[RPBE ΔSCF on r2SCAN+rVV10 geometries] Ru(0001) (clean surface), surface Ru atom (bonded to H and 9 Ru, and to Si of the adsorbate; 0.1 Å above the adsorbate-free surface's top heavy atom) beside reacted SiHCl3 (split into Cl2Si (on Ru), H (on Ru) and Cl (on Ru)), areal coverage of 0.99 per square nanometer (remark: its lab check passed, but had no case like this; other products may be lower): core-level Ru 3d5/2 binding energy (from the Fermi level, calibrated to one measured line) = 279.66 eV, core-level Ru 3d5/2 binding-energy shift (relative to the substrate's own line) = -0.34 eV